At the PBE level, a neutral Ge vacancy in Cu2FeGeS4 (space group I-42m) (32-atom cell, from the pure elements) (remark: not the ground state) shows an E_f of 1.74 eV.
At the PBEsol level, a neutral V_Pb center in A15 Nb3Pb (space group Pm-3n) (cell size N_atoms = 32) shows an electronic density of states near the Fermi level (within about 0.4 eV) of 1.203 states/eV per atom.